Calculated properties

Within optPBE-vdW, the point defect N_i^0 in tetragonal Hf-Mo-Ga compound Hf2MoGa5 in I4/mmm, no. 139 (32-atom cell, from the pure elements) (remark: doubtful: it includes the strain energy of another functional's geometry) is found to have a defect formation energy of 0.26 eV.

Within HSE06, the point defect V_In^0 in rhombohedral CsK2InCl6 (cesium potassium indium chloride) in R3, no. 146 (40-atom cell, from the pure elements) is found to have a defect formation energy of 7.68 eV.

Within SCAN, a neutral Ge vacancy (site 2 of 15) in Ge15C in P1 (32-atom cell, Ge-rich) (remark: doubtful: it includes the strain energy of another functional's geometry) is found to have a defect formation energy of 2.78 eV.

Within HSE06, the point defect V_Ca^0 in triclinic Sr2CaIn2As4 (strontium calcium indium arsenide) in P-1, no. 2 (36-atom cell, from the pure elements) (remark: doubtful: it includes the strain energy of another functional's geometry) is found to have a defect formation energy of 3.45 eV.

Within PBEsol, the point defect V_Al^0 in trigonal GaAlP2 (gallium aluminum phosphide) in P3m1, no. 156 (36-atom cell, from the pure elements) is found to have a defect formation energy of 4.86 eV.

Within WC, the point defect As_Sb^0 in tetragonal As2Ga3Sb in P-4m2, no. 115 (24-atom cell, from the pure elements) (remark: doubtful: it includes the strain energy of another functional's geometry) is found to have a defect formation energy of -0.54 eV.

Within PBEsol, a neutral Sr vacancy in SrGd2Al2O7 in I4/mmm (48-atom cell, from the pure elements) is found to have a defect formation energy of 8.63 eV.

The point defect V_O^0 (site 8 of 8) in monoclinic HfSn3O8 (hafnium tin oxide) in Cm, no. 8 (36-atom cell, from the pure elements) was studied in PBEsol, where its defect formation energy equals 4.75 eV.

Within r2SCAN+D3(BJ), the point defect V_O^0 in orthorhombic Ba5Bi3O (barium bismuth oxide) in Fmmm, no. 69 (36-atom cell, from the pure elements) is found to have a defect formation energy of 5.10 eV.

The point defect Mg_Zr^0 in cubic Mg-Zr-Rh-In compound MgZrRhIn in F-43m, no. 216 (32-atom cell, from the pure elements) was studied in r2SCAN+rVV10 (remark: doubtful: it includes the strain energy of another functional's geometry), where its defect formation energy equals 1.62 eV.

Within AM05, the point defect V_Sn^0 (site 2 of 2) in monoclinic MgSn2HgTe4 (magnesium tin mercury telluride) in P2/m, no. 10 (32-atom cell, from the pure elements) (remark: doubtful: it includes the strain energy of another functional's geometry) is found to have a defect formation energy of 0.51 eV.

The point defect B_i^0 in tetragonal AsLa8Si5 in I-4, no. 82 (28-atom cell, from the pure elements) was studied in r2SCAN+SOC (remark: doubtful: it includes the strain energy of another functional's geometry), where its defect formation energy equals 0.63 eV.

The point defect Cd_Te^0 (next to 4 Cd) in orthorhombic Cd3Se2Te2Zn in Pmm2, no. 25 (32-atom cell, from the pure elements) was studied in WC (remark: doubtful: it includes the strain energy of another functional's geometry), where its defect formation energy equals 2.49 eV.

The point defect Hg_Cd^0 (site 1 of 2) in monoclinic Cd2HgZn3Se6 (cadmium mercury zinc selenide) in Cm, no. 8 (36-atom cell, from the pure elements) was studied in PBEsol, where its defect formation energy equals 0.75 eV.

Within PBEsol, the point defect V_Fe^0 (next to 4 Fe and 6 Ga) in monoclinic Sc-Fe-Ga compound ScFe5Ga7 in Cm, no. 8 (26-atom cell, from the pure elements) is found to have a defect formation energy of 1.62 eV.

The point defect V_Sc^0 (next to 1 Au, 3 S and 2 Se) in monoclinic AuS2Sc4Se in P2/m, no. 10 (32-atom cell, from the pure elements) was studied in HSE06 (remark: doubtful: it includes the strain energy of another functional's geometry), where its defect formation energy equals 1.28 eV.

The point defect Rh_W^0 in hexagonal W-Rh compound WRh5 in P-62m, no. 189 (36-atom cell, Rh-rich) was studied in HSE06 (remark: doubtful: it includes the strain energy of another functional's geometry), where its defect formation energy equals 0.19 eV.

Within r2SCAN+rVV10, the point defect S_i^0 in monoclinic PdSnS4 (palladium tin sulfide) in C2/m, no. 12 (36-atom cell, from the pure elements) is found to have a defect formation energy of 1.58 eV.

The point defect P_i^0 in rhombohedral As3In8PSb4 in R3m, no. 160 (48-atom cell, from the pure elements) was studied in SevenNet-l3i5 (machine-learned potential), where its defect formation energy equals 1.24 eV.

The point defect V_S^0 in orthorhombic Be2Hg2STe3 in Pmm2, no. 25 (32-atom cell, from the pure elements) was studied in r²SCAN, where its defect formation energy equals 1.50 eV.

The point defect Cd_Hg^0 (site 4 of 6) in triclinic CdHg6Te7 (cadmium mercury telluride) in P1, no. 1 (28-atom cell, from the pure elements) was studied in PBEsol, where its defect formation energy equals -0.45 eV.

The point defect V_Zn^0 (8-fold site) in tetragonal Mg-Pt-Zn compound Mg5PtZn4 in P4/mmm, no. 123 (40-atom cell, from the pure elements) was studied in r²SCAN, where its defect formation energy equals 0.41 eV.

Within PBEsol, the point defect V_Al^0 in hexagonal Mg-Pt-Al compound Mg3Pt3Al2 in P63/mcm, no. 193 (32-atom cell, from the pure elements) (remark: doubtful) is found to have a defect formation energy of 2.42 eV.

The point defect V_Ti^0 in rhombohedral C5Mo2Si2Ti in R3m, no. 160 (40-atom cell, from the pure elements) was studied in GAM (remark: doubtful: it includes the strain energy of another functional's geometry), where its defect formation energy equals 3.54 eV.

A neutral S vacancy (site 2 of 6) in NaYP2S6 in P-1 (40-atom cell, from the pure elements) was studied in LDA (remark: doubtful: it includes the strain energy of another functional's geometry), where its defect formation energy equals 1.47 eV.

Within PET-MAD-S 1.6 (machine-learned potential), the point defect V_Si^0 (8-fold site) in hexagonal Nb5Si4 (niobium silicide) in P63/mcm, no. 193 (36-atom cell, Nb-rich) is found to have a defect formation energy of -1.34 eV.

Within LDA, the point defect V_Sb^0 in trigonal Bi2SbSe3 in P-3m1, no. 164 (36-atom cell, from the pure elements) (remark: doubtful: it includes the strain energy of another functional's geometry) is found to have a defect formation energy of 1.93 eV.

Within vdW-DF-cx, the point defect V_Se^0 (site 2 of 3) in tetragonal Cd7Se5Te2 in I-4m2, no. 119 (28-atom cell, from the pure elements) (remark: doubtful: it includes the strain energy of another functional's geometry) is found to have a defect formation energy of 2.87 eV.

Within r²SCAN, a neutral Mg vacancy in MgFeAlO4 in Imma (28-atom cell, from the pure elements) is found to have a defect formation energy of 8.52 eV.

Within HSE06, a neutral Cu interstitial in FrAgF5 in C2/m (28-atom cell, from the pure elements) (remark: doubtful: it includes the strain energy of another functional's geometry) is found to have a defect formation energy of -2.24 eV.

A neutral Ge vacancy (site 8 of 11) in Ge11Si5 in Cm (48-atom cell, Ge-rich) was studied in LDA (remark: doubtful: it includes the strain energy of another functional's geometry), where its defect formation energy equals 2.52 eV.

Within LDA, a neutral Sb-on-As antisite (site 1 of 2) in Al5PAs2Sb2 in R3m (70-atom cell, from the pure elements) (remark: doubtful: it includes the strain energy of another functional's geometry) is found to have a defect formation energy of 0.45 eV.